Calculated properties

Task: estimate the r2SCAN+rVV10 result for HfCl₄ over Ru(0001) partly covered by a (2×2) O adlayer of one-quarter monolayer in hcp threefold hollows (molecular adsorbate, areal density 0.99 nm⁻²).
Answer: shortest bond from adsorbate Cl to surface Ru 2.49 Å, shortest bond from adsorbate Hf to surface O 2.01 Å and largest change in Hf-Cl bond length on adsorption 0.220 Å